Within r2SCAN on r2SCAN+rVV10 geometries, a Ti atom (in C6H18N3Ti; bonded to 3 N, and to 2 Ni of the surface) of the adsorbed product of the step Ti(NMe2)4 → Ti(NMe2)3* + NMe2* on bare (111)-oriented nickel surface (at a coverage of 1.20/nm²) (remark: the product may have lower forms) is found to have an initial-state Bader charge of Ti (no core hole) of 1.85 e, a Bader charge on core-ionised Ti, counting the hole's positive charge of 1.48 e, a ground-state spin moment localized on Ti of -0.10 μB, a local spin moment m$_{s}$(Ti) with the core hole present of 1.34 μB and an adsorbate Bader electron gain in the core-hole state (overstates charge transfer) of 1.13. Within LC-ωPBE-D3(BJ)/SMD//B3LYP-D4, attack by H$_{2}$O$_{2}$, with retention of its O–O bond, that ruptures the Hf–O bond of a Hf(OH)F$_{2}$-OHf(OH)$_{3}$ cluster representing HfO$_{2}$ in aqueous medium (1 M etchant, 3 more waters treated explicitly, bond from the metal to the incoming group forms first) (remark: this method missed its lab check; the change with temperature is unreliable; the metal has fewer neighbors than in many solids, so may react far more easily than its film; the metal may hold too few waters; ωB97M-V's barriers on metals are below measured ones; forms with a further bridge, which can be much lower, were left out) is found to have a common logarithm of the transition-state theory (TST) rate per bond per second in 1 molar etchant at 80 °C of 2.8. A zinc–vacancy defect pair (Zn$_{Ga}$–V$_{As}$) in zinc-blende GaAs (F$\bar{4}$3m, #216) (charge +2, atom: As with 1 Zn at 2.38 Å and 3 Ga at 2.43 to 2.46 Å, 2.4 Å from the defect) was studied in r2SCAN, where its ground-state partial charge on arsenic from Bader analysis equals -0.68 e and its Bader charge difference Δq of As (defective minus pristine crystal) equals -0.01 e. A free-standing 0.48 nm diameter [110] nanowire of Al3Zr (I4/mmm) (D023 structure, 6 atoms per repeat, as Al4Zr2, 300 K, current along the wire) was studied in RPBE on rescaled r2SCAN geometries (remark: not checked against measurements; very sensitive to the Fermi level), where its ballistic conductance G$_{b}$ equals 1.44 G₀, its area-normalized ballistic conductance equals 0.600 ×10¹⁵ S/m², its ballistic conductance per unit area relative to bulk equals 1.42, its σ/σ$_{bulk}$ (same constant τ) equals 0.639 and its majority-spin ballistic conductance fraction G$_{maj}$/(G$_{maj}$ + G$_{min}$) equals 39 %.